Computed values

Crystal & Space group & System & Functional & Result \\
\hline
beta-Si3N4 & P63/m & O on N's site, site 2c at 1/3 2/3 0.25 & r2SCAN with HSE06 band edges & transition level (1-/1+) above Ev 3.99 eV; transition level (1-/1+) below Ec 1.78 eV \\
barium iridate & C2/c & (110) facet, a half-occupied layer of Ba2Ir2 termination above O & DFT (r2SCAN) & work function Φ 3.54 eV \\
SrRhTeO6 & P312 & (0001) surface, ending in half a plane of Sr over 3 O, from the bulk band edges & hybrid DFT (HSE06) & electron affinity χ 2.71 eV \\
Y2HfO5 & Cmcm & (100) surface, ending in Y2HfO5 over Y2HfO5 & DFT (r2SCAN) & theoretical surface bandgap Eg 3.97 eV \\